First-principles data

ωB97M-V//PBE0-D3(BJ) predicts that the gas-phase reaction SiCl3(O2CH) → SiHCl3 + CO2 (remark: not checked against measurements) has an enthalpy of activation at 298 K (one step) of 239.2 kJ/mol, a ΔG^‡ for one step at 298 K, 1 bar of 241 kJ/mol, a ΔG^‡ for one step at 500 K, 1 bar of 243 kJ/mol and a ΔG^‡ for one step at 700 K, 1 bar of 244 kJ/mol.